At the r²SCAN level, YPt2Al5 (Immm) shows a R at λ = 450 nm of 62 %, a R at λ = 550 nm of 60 %, a R at λ = 633 nm of 57 % and a R at λ = 650 nm of 58 %.

At the r²SCAN level, CuHf$_{4}$Si$_{3}$ (Pmm2) shows a shortest Cu–Si bond length of 2.35 angstrom, a nearest-neighbour Si–Si distance of 2.44 angstrom and a shortest Hf–Si bond length of 2.69 angstrom.

At the r²SCAN level, GaIrNiV (I-4m2) shows a V/N of 13 Å³ per atom.

According to r2SCAN+rVV10 shifted to the HSE06 gap, TlAgPuCl5 (C2/c) has an index of refraction at 589 nm for light polarized 25° from the c-axis of 1.81, a real part of the refractive index at 589 nm with the electric field 41° off the a axis of 1.86 and a n (E ∥ b, λ = 589 nm) of 1.87.